- trigonal ordered In$_{0.25}$Ga$_{0.75}$Te$_{0.25}$Se$_{0.75}$ in P3m1, biaxially strained by +0.75% in the (0001) plane: PBE+D3(BJ) lowest ω$_{opt}$(Γ) (< 0 if imaginary) 18.65 1/cm